At the r²SCAN+rVV10 level, BSe3V in R-3, no. 148 shows a closest B–B contact distance of 1.71 Å, a closest B–Se contact distance of 2.04 Å and a closest V–Se contact distance of 2.53 Å.
According to r2SCAN, Ni2TiSi (nickel titanium silicide) in P6_3/mmc, no. 194 has a closest Ni–Si contact distance of 2.32 Å and a closest Ni–Ti contact distance of 2.55 Å.
At the r2SCAN level, YGaGe (yttrium gallium germanide) in Cc, no. 9 shows a closest Ga–Ge contact distance of 2.41 Å and a closest Y–Ga contact distance of 2.97 Å.
At the r2SCAN level, La2Cu3AgSn4 in P-4m2 shows a closest Cu–Sn contact distance of 2.54 Å, a closest Ag–Sn contact distance of 2.70 Å and a closest La–Sn contact distance of 3.43 Å.
According to r2SCAN, K3B3O4(OH)4·2H2O in Cmc2_1, no. 36 has a closest H–O contact distance of 0.98 Å, a closest B–O contact distance of 1.36 Å and a closest K–O contact distance of 2.60 Å.
At the r2SCAN level, Sc4CoPt3 in Pmmm shows a closest Sc–Co contact distance of 2.77 Å and a closest Sc–Pt contact distance of 2.82 Å.
According to r2SCAN, Hf4GaP (hafnium gallium phosphide) in I422, no. 97 has a closest Ga–P contact distance of 2.61 Å and a closest Hf–Ga contact distance of 2.79 Å.
At the r2SCAN level, Y2Au3Sn2 intermetallic in R-3m, no. 166 shows a closest Au–Sn contact distance of 2.78 Å and a closest Y–Au contact distance of 2.93 Å.
At the r2SCAN level, EuTa6O16 (europium tantalum oxide) in Amm2, no. 38 shows a closest Ta–O contact distance of 1.88 Å and a closest Eu–O contact distance of 2.54 Å.
According to r2SCAN, ScCrP in P-62m has a closest Cr–P contact distance of 2.40 Å and a closest Sc–P contact distance of 2.67 Å.
At the r2SCAN level, TaNb6Sb (tantalum niobium antimonide) in Pm-3, no. 200 shows a closest Nb–Nb contact distance of 2.57 Å, a closest Ta–Nb contact distance of 2.94 Å and a closest Nb–Sb contact distance of 2.97 Å.
According to r2SCAN, TiCoGa intermetallic in R3m, no. 160 has a closest Co–Co contact distance of 2.36 Å, a closest Ti–Co contact distance of 2.39 Å and a closest Co–Ga contact distance of 2.42 Å.
According to r²SCAN+rVV10, C14H8O2N2Br2 in P-1, no. 2 has a closest H–N contact distance of 1.01 Å, a closest C–H contact distance of 1.08 Å, a closest C–O contact distance of 1.24 Å, a closest C–N contact distance of 1.33 Å, a closest C–C contact distance of 1.37 Å and a closest C–Br contact distance of 1.90 Å.
At the r2SCAN level, GdCuTeS in P21/c shows a closest Cu–S contact distance of 2.28 Å, a closest Cu–Te contact distance of 2.60 Å and a closest Gd–S contact distance of 2.79 Å.
According to r²SCAN+rVV10, K2SrInAs2 in Pmc21 has a closest In–As contact distance of 2.67 Å, a closest Sr–As contact distance of 3.22 Å and a closest K–As contact distance of 3.30 Å.
According to r2SCAN, HfZr2Ni4Si4 (hafnium zirconium nickel silicide) in Immm, no. 71 has a closest Ni–Si contact distance of 2.33 Å, a closest Hf–Si contact distance of 2.70 Å and a closest Zr–Ni contact distance of 2.79 Å.
According to r2SCAN, Ta2VIr intermetallic in P4_2/mmc, no. 131 has a closest V–V contact distance of 2.48 Å, a closest Ta–Ta contact distance of 2.52 Å and a closest Ta–Ir contact distance of 2.79 Å.
At the r2SCAN level, Y2Re3Si5 (yttrium rhenium silicide) in P4/mnc, no. 128 shows a closest Re–Si contact distance of 2.46 Å and a closest Y–Si contact distance of 2.84 Å.
At the r2SCAN level, KZnGaF6 (potassium zinc gallium fluoride) in Imma, no. 74 shows a closest Ga–F contact distance of 1.87 Å, a closest Zn–F contact distance of 1.96 Å and a closest K–F contact distance of 2.73 Å.
At the r2SCAN level, BaCa4Ge3 (barium calcium germanide) in P4/mmm, no. 123 shows a closest Ge–Ge contact distance of 2.57 Å, a closest Ca–Ge contact distance of 3.08 Å and a closest Ba–Ge contact distance of 3.79 Å.
According to r2SCAN, Hf3Ti2As3 (hafnium titanium arsenide) in P6_3/mcm, no. 193 has a closest Ti–Ti contact distance of 2.65 Å and a closest Hf–As contact distance of 2.67 Å.
At the r2SCAN level, HfCoRh2 intermetallic in P4/mmm, no. 123 shows a closest Co–Rh contact distance of 2.71 Å and a closest Hf–Rh contact distance of 2.71 Å.
According to r2SCAN, Ti5Sb8 (titanium antimonide) in I4_122, no. 98 has a closest Ti–Sb contact distance of 2.70 Å.
At the r2SCAN level, NaAgMgF4 in Imma shows a closest Mg–F contact distance of 1.95 Å, a closest Na–F contact distance of 2.25 Å and a closest Ag–F contact distance of 2.31 Å.